BaSrAl4 (F-43m) / DFT (r2SCAN) / imaginary part of the interband dielectric function at 3 eV 11 / imaginary part of the interband dielectric function at 5 eV 4.9
BaAu₆Al (R3̄m, #166) / DFT (r2SCAN) / imaginary part of the interband dielectric function at 3 eV 9.0 / imaginary part of the interband dielectric function at 5 eV 4.8
Dy2Ir3Ge5 (Ibam) / DFT (r2SCAN) / imaginary part of the interband dielectric function at 3 eV 14 / imaginary part of the interband dielectric function at 5 eV 12
Rh5IrAl6 (Cmmm) / DFT (r2SCAN) / imaginary part of the interband dielectric function at 3 eV 12 / imaginary part of the interband dielectric function at 5 eV 5.3
LaAuIn2 (I4/mmm) / DFT (r2SCAN) / imaginary part of the interband dielectric function at 0.5 eV 77 / imaginary part of the interband dielectric function at 0.75 eV 75 / imaginary part of the interband dielectric function at 1 eV 74 / imaginary part of the interband dielectric function at 1.25 eV 48 / imaginary part of the interband dielectric function at 1.5 eV 27 / imaginary part of the interband dielectric function at 2 eV 13
NbFe₄Sn (F4̄3m, #216) / DFT (r2SCAN) / imaginary part of the interband dielectric function at 0.5 eV 45 / imaginary part of the interband dielectric function at 0.75 eV 46 / imaginary part of the interband dielectric function at 1 eV 65 / imaginary part of the interband dielectric function at 1.25 eV 46 / imaginary part of the interband dielectric function at 1.5 eV 40 / imaginary part of the interband dielectric function at 2 eV 29
Zn₁₃Al₃ (Amm2, #38) / DFT (r2SCAN) / imaginary part of the interband dielectric function at 0.5 eV 110 / imaginary part of the interband dielectric function at 0.75 eV 65 / imaginary part of the interband dielectric function at 1 eV 56 / imaginary part of the interband dielectric function at 1.25 eV 59 / imaginary part of the interband dielectric function at 1.5 eV 60 / imaginary part of the interband dielectric function at 2 eV 36
Ba₂Au₂In (C2/c, #15) / DFT (r2SCAN) / imaginary part of the interband dielectric function at 0.5 eV 67 / imaginary part of the interband dielectric function at 0.75 eV 44 / imaginary part of the interband dielectric function at 1 eV 36 / imaginary part of the interband dielectric function at 1.25 eV 27 / imaginary part of the interband dielectric function at 1.5 eV 22 / imaginary part of the interband dielectric function at 2 eV 13
Mg₂Cu₃Ge₂ (C2/m, #12) / DFT (r2SCAN) / imaginary part of the interband dielectric function at 3 eV 14 / imaginary part of the interband dielectric function at 5 eV 6.6
Ca₄Ni₃Zn (Pmm2, #25) / DFT (r2SCAN) / imaginary part of the interband dielectric function at 3 eV 8.0 / imaginary part of the interband dielectric function at 5 eV 2.7
Ba2Mg2Ga (C2/c) / DFT (r2SCAN) / imaginary part of the interband dielectric function at 3 eV 9.2 / imaginary part of the interband dielectric function at 5 eV 2.7
Mg₂Au₆ZnAl (P1̄, #2) / DFT (r2SCAN) / imaginary part of the interband dielectric function at 0.5 eV 83 / imaginary part of the interband dielectric function at 0.75 eV 65 / imaginary part of the interband dielectric function at 1 eV 46 / imaginary part of the interband dielectric function at 1.25 eV 29 / imaginary part of the interband dielectric function at 1.5 eV 22 / imaginary part of the interband dielectric function at 2 eV 15
La3Rh2Ga3 (P-62m) / DFT (r2SCAN) / imaginary part of the interband dielectric function at 3 eV 12 / imaginary part of the interband dielectric function at 5 eV 5.7
Ba₂Ag₂Au₄Al (I4/mmm, #139) / DFT (r2SCAN) / imaginary part of the interband dielectric function at 3 eV 7.0 / imaginary part of the interband dielectric function at 5 eV 4.7
Y₃Ag₈ (C2/m, #12) / DFT (r2SCAN) / imaginary part of the interband dielectric function at 3 eV 7.6 / imaginary part of the interband dielectric function at 5 eV 6.4
ScHf3Al8 (P3m1) / DFT (r2SCAN) / imaginary part of the interband dielectric function at 3 eV 21 / imaginary part of the interband dielectric function at 5 eV 10